Calculated properties

crystal	symmetry	system	theory	calculated energy gap [eV]
FeTl₃	P4₂/mnm, #136	-	HSE06	0.0
CdHg₄Zn₃Se₈	P3m1, #156	in the unit cell of CdHg₄Zn₃S₈	HSE12s	0.7